At the ωB97M-V/SMD//B3LYP-D4 level, the second transition state in the aqueous cleavage of the Si-N bond of Si(OSiH3)3-NHSiH3 (a cluster model of silicon oxynitride) by H2F3⁻ (3 further explicit waters, etchant at 1 mol/L, associative path; at this point: H transfer) shows a Si-N Wiberg bond order (bond to the leaving group) of 0.62, an IAO charge on the central Si atom of 1.86 e and a net atomic charge of the leaving N from IAO population analysis of -1.06 e.
According to ωB97M-V/SMD//B3LYP-D4, the first transition state of the Si-N bond-breaking wet-etch reaction between aqueous NH3 and Si(NHSiH3)3-NH2 (SiN_x cluster model) (3 further explicit waters, etchant at 1 mol/L, associative path; at this point: Si-O forms and H transfer) has a Si-N Wiberg bond order (bond to the leaving group) of 0.72, an IAO charge on the central Si atom of 1.69 e, a net atomic charge of the leaving N from IAO population analysis of -0.99 e and a Wiberg bond index of the forming Si–O bond of 0.30.
According to ωB97M-V/SMD//B3LYP-D4, the fourth transition state in the aqueous cleavage of the Si-N bond of Si(NH2)2(OH)-N(SiH3)2 (a cluster model of silicon nitride) by HF with HCl (3 further explicit waters, etchant at 1 mol/L, its parts already together, associative path; at this point: H transfer) has a Si-N Wiberg bond order (bond to the leaving group) of 0.62, an IAO charge on the central Si atom of 1.78 e and a net atomic charge of the leaving N from IAO population analysis of -1.32 e.
According to ωB97M-V/SMD//B3LYP-D4, the second intermediate in the aqueous cleavage of the Si-N bond of SiF2-NH in the ring SiF2NH(SiH2NH)3 (a cluster model of silicon nitride) by HF with H3O⁺ (3 further explicit waters, etchant at 1 mol/L, its parts already together, associative path; at this point: adduct) has a Si-N Wiberg bond order (bond to the leaving group) of 0.54, an IAO charge on the central Si atom of 1.96 e and a net atomic charge of the leaving N from IAO population analysis of -0.97 e.
According to ωB97M-V/SMD//B3LYP-D4, the fifth transition state in the aqueous cleavage of the Si-N bond of Si(NH2)3-NH2 (a cluster model of silicon nitride) by H3PO4 with H3O⁺ (3 further explicit waters, etchant at 1 mol/L, its parts already together, associative path; at this point: Si-N breaks) has a Si-N Wiberg bond order (bond to the leaving group) of 0.05.
According to ωB97M-V/SMD//B3LYP-D4, the second transition state in the aqueous cleavage of the Si-N bond of Si(NHSiH3)2F-NHSiH3 (a cluster model of silicon nitride) by acetic acid (3 further explicit waters, etchant at 1 mol/L, associative path; at this point: Si-N breaks) has a Si-N Wiberg bond order (bond to the leaving group) of 0.15, an IAO charge on the central Si atom of 1.85 e and a net atomic charge of the leaving N from IAO population analysis of -1.00 e.
At the ωB97M-V/SMD//B3LYP-D4 level, TS2 for F⁻-mediated Si–N bond cleavage of Si(NH2)2(OH)–NHSiH3 in water, a cluster model of Si₃N₄ (1 further explicit water, etchant at 1 mol/L, associative path; at this point: H transfer) shows a Si-N Wiberg bond order (bond to the leaving group) of 0.43, an IAO charge on the central Si atom of 1.79 e and a net atomic charge of the leaving N from IAO population analysis of -1.04 e.
At the ωB97M-V/SMD//B3LYP-D4 level, the fifth intermediate in the aqueous cleavage of the Si-N bond of SiF3-N(SiH3)2 (a cluster model of silicon nitride) by H3PO4 (2 further explicit waters, etchant at 1 mol/L, associative path; at this point: adduct) shows a Si-N Wiberg bond order (bond to the leaving group) of 0.46, an IAO charge on the central Si atom of 1.92 e and a net atomic charge of the leaving N from IAO population analysis of -1.08 e.
At the ωB97M-V/SMD//B3LYP-D4 level, the fourth transition state in the aqueous cleavage of the Si-N bond of SiF3-NHSi(NH2)3 (a cluster model of silicon nitride) by HF2⁻ (3 further explicit waters, etchant at 1 mol/L, associative path; at this point: Si-N breaks) shows a Si-N Wiberg bond order (bond to the leaving group) of 0.03, an IAO charge on the central Si atom of 2.08 e and a net atomic charge of the leaving N from IAO population analysis of -1.03 e.
At the ωB97M-V/SMD//B3LYP-D4 level, the fifth transition state in the aqueous cleavage of the Si-N bond of Si(NH2)3-NHSi(OH)3 (a cluster model of silicon nitride) by HF with H3O⁺ (3 further explicit waters, etchant at 1 mol/L, its parts already together, associative path; at this point: H transfer) shows a Si-N Wiberg bond order (bond to the leaving group) of 0.54, an IAO charge on the central Si atom of 1.79 e and a net atomic charge of the leaving N from IAO population analysis of -1.04 e.